Simulation summary

With r2SCAN, we obtain for a Ru atom occupying a Zn lattice site in MgZnO2 [Pmc21] (ordered phase of the alloy) (remark: this charge state isn't settled) a Q_Bader(Ru), q = +1 of 1.38 e.
With r2SCAN, we obtain for interstitial Ru in Ga7AlAs8 [F-43m] (an ordered alloy) a Q_Bader(Ru), q = +2 of -0.04 e, a Q_Bader(Ru), q = +1 of -0.12 e and a Q_Bader(Ru), q = 0 of -0.22 e.
With r2SCAN+rVV10, we obtain for Ru on Pb's site in rock-salt PbSe [Fm-3m] a Q_Bader(Ru), q = +3 of 0.77 e, a Q_Bader(Ru), q = +2 of 0.73 e, a Q_Bader(Ru), q = +1 of 0.65 e and a Q_Bader(Ru), q = 0 of 0.49 e.
With r2SCAN, we obtain for a Ru atom occupying an Al lattice site in Ga3AlP4 [P-43m] (ordered phase of the alloy) a Q_Bader(Ru), q = +1 of 0.23 e, a Q_Bader(Ru), q = 0 of 0.20 e and a Q_Bader(Ru), q = -2 of 0.10 e.